DFT (r2SCAN) gives CsGaBiH (space group P3m1) a bulk modulus K of 23 GPa.